According to r2SCAN, of the electrons alone, at long wavelengths, LaBiO2Te (No. 12) has a birefringence δ of 0.350 and a refractive index n of 2.988. According to r2SCAN, of the electrons alone, at long wavelengths, KAlTe2 (I4/mcm) has a birefringence δ of 0.288 and a refractive index n of 2.390. According to r2SCAN, of the electrons alone, IrNbO2Cl4 (No. 12) has a birefringence δ of 0.657 and a refractive index n of 2.300. At the r2SCAN, of the electrons alone, at long wavelengths level, AgScS2 (No. 186) shows a birefringence δ of 0.037 and a refractive index n of 2.917. According to r2SCAN, of the electrons alone, at long wavelengths, LiVRhGa (No. 216) has a birefringence δ of 0.000 and a refractive index n of 5.710. At the r2SCAN, of the electrons alone, at long wavelengths level, RbSbTe2 (No. 166) shows a birefringence δ of 1.362 and a refractive index n of 3.391. At the HSE06, of the electrons alone, at long wavelengths level, LiYMgAs2 (No. 156) shows a birefringence δ of 0.079 and a refractive index n of 3.050. According to r2SCAN, of the electrons alone, at long wavelengths, RbBiS2 (No. 166) has a birefringence δ of 0.709 and a refractive index n of 2.620. According to r2SCAN, of the electrons alone, hexagonal BaI2 has a birefringence δ of 0.031 and a refractive index n of 2.035. According to r2SCAN, of the electrons alone, at long wavelengths, Sr4PtSe3 (No. 221) has a birefringence δ of 0.000 and a refractive index n of 2.389. At the r2SCAN, of the electrons alone, at long wavelengths level, SrGa2Se4 (No. 97) shows a birefringence δ of 0.321 and a refractive index n of 2.427. According to HSE06, of the electrons alone, at long wavelengths, TaO2F (No. 123) has a birefringence δ of 0.527 and a refractive index n of 1.960. At the r2SCAN, of the electrons alone, at long wavelengths level, Zr(OH)2F2·5H2O (No. 2) shows a birefringence δ of 0.064 and a refractive index n of 1.546. According to r2SCAN, of the electrons alone, at long wavelengths, SbSeI (No. 62) has a birefringence δ of 0.854 and a refractive index n of 2.990. At the r2SCAN, of the electrons alone, at long wavelengths level, UO3 (Pm-3m) shows a birefringence δ of 0.000 and a refractive index n of 2.411. According to r2SCAN, of the electrons alone, at long wavelengths, Ba4OCl6 (P63mc) has a birefringence δ of 0.005 and a refractive index n of 1.732. At the r2SCAN, of the electrons alone level, RbSrCl3 (Pnma) shows a birefringence δ of 0.007 and a refractive index n of 1.568. According to HSE06, of the electrons alone, at long wavelengths, K2NaInF6 (Fm-3m) has a birefringence δ of 0.000 and a refractive index n of 1.390. At the r2SCAN, of the electrons alone, at long wavelengths level, KScS2 (R-3m) shows a birefringence δ of 0.365.